Simulation summary

## gallium nitride, boron–indium defect pair (BGa–InGa), charge +1, spin 1/2, about C1 symmetry, nucleus: Ga with 4 N at 1.93 to 1.95 Å, 1.93 Å from the atom with the most spin, the higher in isotropic coupling's size of 2 such
PBEsol on HSE06 geometries results
⁶⁹Ga quadrupole coupling constant: 11.5 MHz
∫(ρ↑ − ρ↓) dV over the atom's Voronoi cell: -0.001 electrons